At the hybrid DFT (HSE06) level, Ba2SnTe3 [P2_1/c, No. 14] shows a volume per atom of 41.9 Å³ per atom.
At the DD-RSH-CAM with spin-orbit coupling level, LiInO2 [R-3m, No. 166] shows a computed lowest direct band-to-band transition energy minus band gap in DD-RSH-CAM of 0.10 eV.
According to hybrid DFT (HSE06), Ti7Sn8SbF48 [P4/mmm, No. 123] has a computed SOC-corrected band gap of 2.37 eV.
According to the study of a defect (r2SCAN, against HSE06's band edges), an interstitial hydrogen atom in Mg31Zn8RuO40 [P4/m, No. 83] has a defect formation enthalpy at mid-gap E_F under the growth conditions most favourable to the defect of 3.29 eV.
According to DFT (r2SCAN), Ti4Nb2CdB10S2 [P-6m2, No. 187] has a computed band gap E_g of 0.00 eV.
At the DFT (r2SCAN) level, CuNb2O6 [Immm] shows a total magnetic moment per atom of 0.00 Bohr magnetons per atom.
According to DFT (r2SCAN), the (001) surface plane of KPt4Si4 [I422, No. 97] has a γ_surf of 0.64 J/m2.
At the DFT (r2SCAN) level, LiLaCo2O5 [P2_1/m, No. 11] shows a B_0 of 157 GPa.